First-principles data

| Formula | Symmetry | System | Method | Remark | Result |
|---|---|---|---|---|---|
| Ca2 O5 Si1 Sr1 | R3m | - | r²SCAN | - | bulk modulus K 101 GPa |
| (103)-oriented As4 Cd1 Ge2 Zn1 surface | I-4 | - | r²SCAN | - | surface energy 0.69 J m⁻² |
| F6 Ge2 Zn1 | Pmn2_1 | - | HSE06 | - | calculated Eg 5.78 eV |
| As7 Ni12 Tm2 | P-6 | - | r²SCAN | 4f moments left out | magnetic moment per atom 0.00 Bohr magnetons per atom |
| Ga6AlAs4Te4 | F-43m | (110) surface | r2SCAN+rVV10 | - | work function Φ 4.70 eV |
| silver(II) sulfate | C2/c | - | r²SCAN | - | atomic volume 14.1 Å^3/atom |
| Be4 Po1 Te4 Zn1 | R3m | - | r2SCAN+rVV10 | - | magnetic moment per atom 0.00 Bohr magnetons per atom |
| O6 Pa1 Sr2 Y1 | P2_1/c | - | r²SCAN | - | modulus of rigidity 62 GPa; Young's modulus (Y) 161 GPa |
| Ca2 Ga1 Si3 | Imm2 | - | r²SCAN | - | magnetic moment per atom 0.00 Bohr magnetons per atom |
| Mg3NF3 | Pm-3m | interstitial H | r2SCAN, against HSE06's band edges | - | donor depth below Ec 1.65 eV; depth of the defect's deepest level from the nearer band edge 1.65 eV; acceptor level above the VBM 3.70 eV; formation energy of interstitial H⁺ with the Fermi level at the valence band maximum -1.11 eV |
| Cs4TlPb2BiF12 | P21/m | - | HSE06 | - | calculated Eg 3.34 eV |
| (0001)-oriented rhombohedral lanthanum oxyfluoride surface | R-3m | - | r²SCAN | - | ionization potential 6.00 eV |
| Ca5 Hf1 Mg1 O8 | Immm | - | HSE06 | - | formation energy per atom -3.06 eV/atom |
| KZn(NH2)2F | C2/c | - | HSE06 | - | atomic volume 14.1 Å^3/atom |
| CaMgCdP2 | P3m1 | (0001) surface | r²SCAN | - | surface energy 0.68 J m⁻² |
| (100)-oriented Be4 Hg1 Te5 surface | P-4m2 | - | r2SCAN+rVV10 | - | surface energy 0.47 J m⁻² |
| Li1 Pd2 Sn1 | Fm-3m | - | r²SCAN | - | ρ 9.02 g/cm^3; signed distance to the hull of all other phases (positive above) -51 meV atom⁻¹; cohesive energy 3.90 eV/atom; D(EF) 0.37 per eV per atom |
| (10-110)-oriented As4 In1 Th5 surface | R-3m | - | r²SCAN | on (1 0 −1 10), next to In and Th | dissociative chemisorption energy of H2 with fragments on neighbouring sites at the r²SCAN level -0.96 eV |
| (010)-oriented As1 Cd1 La1 Se1 surface | Pmmn | - | r2SCAN+rVV10 | - | surface energy 0.74 J m⁻² |
| Ag2 As3 Ca1 Ge1 Si6 Y7 | Cm | - | r²SCAN | - | calculated Eg 0.00 eV |
| S1 Se1 Ta5 | I4mm | - | r2SCAN+rVV10 | - | formation energy per atom -0.53 eV/atom |
| F7 Nb1 Xe1 | P2_1/c | - | r2SCAN+rVV10 | - | atomic volume 17.1 Å^3/atom |
| (10-10)-oriented Cu1 Ni1 Sn2 surface | P-3m1 | no spin | r²SCAN | - | surface energy 1.10 J m⁻² |
| (0001)-oriented B3 In1 Ir6 Sn2 surface | P-62m | - | r²SCAN | - | adsorption energy E_ads of H at the r2SCAN level -0.59 eV; adsorption energy E_ads of S at the r2SCAN level -1.98 eV; r2SCAN adsorption energy of H relative to that of S 1.38 eV |